Computed values

formula  space group  theory  mixing energy relative to HfSe$_2$ and HfS$_2$ in the P$\bar{3}$m1 structure [meV/atom]
HfSeS  #8  rev-vdW-DF2  3.434